Computed values

When Ru₄NiAl₅ (C2/m) (+1.5% strain applied along the [010] axis) is calculated with r2SCAN meta-GGA, the average volume per atom is 13.1 Å^3/atom.
We ran r2SCAN meta-GGA on barium aluminum niobate (Fm3̄m) (biaxially strained by +2% in the (111) plane) and found that its energy difference ΔE with respect to the unstrained lattice is 11.64 meV/atom and its direction-averaged in-plane stress σ_ip (positive for tension) is 7.483 GPa.